| Compound | Space group | System | Theory | Remark | Result | experiment |
|---|---|---|---|---|---|---|
| Mo₉HgB₉ | Imma | - | r²SCAN | - | total magnetic moment per atom 0.00 μB per atom | - |
| Zn₅SbO₇F | Cm | Zn-site Mn (Mn_{Zn}) | r²SCAN, against HSE06's band edges | - | depth of the donor charge transition level from the CBM 2.05 eV; ionization energy of the deepest defect level, measured from the nearer band edge 0.97 eV | - |
| InV₂Cl₆ | P2/m | - | r²SCAN+rVV10 | - | shear elastic modulus 8 GPa; tensile modulus 20 GPa | - |
| Be₅Sb₂Te₄ | C222₁ | - | HSE06 | - | computed Eg (direct) 2.11 eV; computed energy gap including spin-orbit interaction 1.86 eV | - |
| strontium monoxide | P6₃/mmc | - | a calculation of effective masses (r²SCAN on HSE06's structure, without spin-orbit coupling) | - | magnitude of the exchange splitting of the conduction band edge 0.00 eV; vertical energy gap from the conduction band edge to the next band up 0.72 eV; minimum energy spacing between the highest and second-highest valence bands near the band edge 0.13 eV; hole effective mass in the lightest direction 0.69 m_e; mh* along the heaviest direction 2.79 m_e; absolute VBM offset between spin channels 0.00 eV | - |
| KAgGeF₆ | P312 | - | HSE06 | - | volume per atom 17.5 Å3/atom | - |
| Mg₃ZnS₄ | P4̄3m | - | r²SCAN | - | bulk modulus 64 GPa | - |
| kyanite (Al₂SiO₅) | P1̄ | - | r²SCAN, of the electrons alone, at long wavelengths | - | refractive index 1.710; refractive index anisotropy (Δn) 0.014 | refractive index 1.72 (kyanite, at 589 nm), size of the birefringence 0.016 (kyanite, single crystal, at 589 nm) |
| Ru(N₂)₂(CN)₂ | Fmm2 | - | r²SCAN | - | volume per atom 16.6 Å3/atom | - |
| RbHfAsS | R3m | - | r²SCAN | - | volume per atom 25.7 Å3/atom | - |
| KMn2(PO4)3 | P213 | - | r²SCAN+U | - | heat of formation -2.26 eV atom⁻¹ | - |
| LiLuO2 | I41/amd | - | r²SCAN | - | computed VBM–CBM gap 4.65 eV | - |
| indium monoarsenide | - | - | the study of doping limits (r²SCAN+rVV10, against HSE06's band edges) | - | EF − EV at the p-type doping limit -0.75 eV; n-type Fermi-level limit below EC -1.22 eV | - |
| La₂Ir | R3̄m | - | r²SCAN | - | volume per atom 32.9 Å3/atom | - |
| RbSr4GdAg6(AsO4)6 | P-1 | - | r²SCAN | - | volume per atom 15.2 Å3/atom | - |
| CdZn2Be2S5 | P21 | - | r²SCAN+rVV10 | - | bulk modulus 83 GPa | - |
| LaRu₃B₂ (112̄1) | P6/mmm | - | RPBE | on (11−21), next to B, La and Ru, at a higher saddle than the lowest, with the bond at 1.24 Å | ETS for N₂ dissociation in RPBE 0.23 eV | - |
| Sc₃As₂Se | Immm | - | r²SCAN | - | heat of formation -1.73 eV atom⁻¹ | - |
| CaPd4Al | P6/mmm | (21-31) surface | r²SCAN | - | surface energy σ 1.42 J/m² | - |
| Nb8O9N7 | Pmm2 | (001) surface, slab: large | learned potential, on a structure that it relaxed and DFT didn't | - | E_ads of CO (MLIP energy and geometry, no DFT relaxation) -0.42 eV | - |
| Na₂ZnGeO₄ | I4̄ | - | HSE06 | - | heat of formation -1.77 eV atom⁻¹ | - |
| wurtzite MgTe | P63mc | - | r²SCAN | - | ion-clamped dielectric constant (r²SCAN) 4.95 | - |
| Pa₂O₃(OH)₄·5H₂O | C2 | - | r²SCAN+rVV10 | - | total magnetic moment per atom 0.00 μB per atom | - |
| Rh₅CuIn₄Ga₂ (001) | Pmmn | - | r²SCAN | - | Ead (intact H₂, r2SCAN) -0.34 eV | - |
| Pb₂HfO₆ | P4₂/mnm | - | HSE06 | - | computed Eg (direct) 2.10 eV; computed energy gap including spin-orbit interaction 2.14 eV | - |
| Ni3Cu | Pm-3m | - | r²SCAN | - | volume per atom 10.7 Å3/atom | - |
| TaCoSi | Pnma | - | PBEsol | - | density 11.46 g/cm^3; E_hull (compound itself excluded from the hull) -118 meV per atom; electronic density of states at the Fermi level N(EF) 0.24 per eV per atom | - |
| TiTaAuN | P63mc | (0001) surface | r²SCAN | on the Ta side of (0001), with the saddle 0.39 eV below the gas | r2SCAN E_act for surface dissociation of H₂O (gas-phase initial state) 0.00 eV | - |
| Ba₃PS | P3m1 | - | r²SCAN+rVV10 | - | heat of formation -1.54 eV atom⁻¹ | - |
| aluminium arsenide | P4₂/mnm | - | an optimally tuned hybrid with spin-orbit coupling | - | computed VBM–CBM gap 2.28 eV | AlAs (F-43m): band gap 2.2 eV (298 K) |
| Mg₅ZnN₄ | Pmmn | - | HSE06 | - | computed Eg (direct) 2.14 eV; density 3.33 g/cm^3; E_hull (compound itself excluded from the hull) 101 meV per atom | - |
| CsLi₃Ba₄As₃ | P6̄m2 | - | r²SCAN+rVV10 | - | heat of formation -0.96 eV atom⁻¹ | - |